Within r2SCAN+U, CrTiO4 (P2/c) is found to have an n-type DOS effective mass of 3.4 m_0, an effective density of states at the conduction band edge at 300 K of 1.6e+20 cm⁻³, an energy separation to the next conduction band of the same spin of 0.03 eV, an energy separation to the opposite-spin conduction band minimum of 1.73 eV, a hole effective mass m$_h$* of 1.8 m_0 and a hole density-of-states effective mass of 2.3 m_0.